1. Ru3InSiGe (space group I4/mmm): r2SCAN meta-GGA volume 14.1 Å³ per atom
2. TaPt8 (space group I4/mmm): r2SCAN+SOC volume 15.4 Å³ per atom
3. ordered Ba0.75Ca0.25Se (space group P4/mmm), -1.5% uniaxial deformation along [110]: GGA-PBEsol volume 32.6 Å³ per atom
4. MgRuO4 (space group Pnc2): HSE06 hybrid DFT (remark: doubtful: it relaxed to a cell whose proportions differ from the given one's by over 8%) volume 10.6 Å³ per atom
5. BSF (space group R3m): r2SCAN+D3(BJ) volume 13.5 Å³ per atom
6. BePbS2 (space group Pmc21): B1WC volume 22.5 Å³ per atom
7. Cs5AuO2Te (space group P4/mmm): PET-OMat-S (machine-learned potential) volume 40.6 Å³ per atom
8. MoIr5Al4 (space group P4/mmm): r2SCAN meta-GGA volume 13.7 Å³ per atom
9. In2Ga3AlAs6 (space group P3m1): PET-MAD-S 1.6 (machine-learned potential) volume 24.7 Å³ per atom
10. Sn2Pb2SSe2Te (space group Pmm2): GGA-PBEsol volume 28.6 Å³ per atom
11. ordered In0.5Al0.5Se (space group C2/c): WC volume 25.2 Å³ per atom
12. In3AlAs2Sb2 (space group Cmm2): HSE06 hybrid DFT volume 30.1 Å³ per atom